tetragonal CaMnSi (P4/nmm), (100) surface, slab thickness = 5.9 Å by PBE => calculated band gap 0.00 eV
Al$_{3}$Ni$_{2}$, thin (0001)-oriented layer, about 10 Å thick, with indium in place of the outermost aluminum by PBEsol => mean distance to the closest neighbouring atom 2.454 Å, vertical distance between the top and bottom atoms 8.723 Å, substituent–host nearest-neighbor distance in the film 2.613 Å
ScGaAl2N4 (Pm), neutral Al vacancy (site 2 of 2), 32-atom cell, from the pure elements by PBEsol => formation energy E$_{f}$ 9.15 eV
rhombohedral ordered YSc$_{0.5}$In$_{0.5}$N$_{2}$ (R$\bar{3}$m), (11$\bar{2}$0) surface, slab thickness = 6.7 Å by LDA => ionisation energy 3.84 eV